Computed values

We ran r²SCAN+rVV10 on the etch step *ReBr2 + *Br → ReBr3(g) (the Re is an adatom, and takes Br from the terrace) on Br-covered Re(0001) (3.8 Br atoms per nm² on the terrace) (surface area of 1.05 nm² per cell) (remark: other bonds change too) and found that its Re-Br distance at the transition state (a bond that the reaction forms) is 3.00 Å, its Re-Br distance at the transition state (a bond that the reaction breaks, shorter of two) is 3.12 Å, its Re-Br distance at the transition state (a bond that the reaction breaks, longer of two) is 4.08 Å and its lower bound on the transition state's imaginary frequency is 60 cm-1.